DFT results

## TiW2MoAl12 in Pmm2, orthorhombic, neutral aluminum vacancy (V_Al) (site 1 of 8), pure-element reservoirs, 32-atom supercell
GGA-PBEsol results
formation energy E_f: 0.58 eV